First-principles data

ZrCl4 adsorbed on TiN(111) with a full monolayer of NH at the next N lattice sites, 1.08 intact molecules per nm² by vdW-DF2 (remark: an idealized termination) => shortest bond from adsorbate Zr to surface N 2.40 Å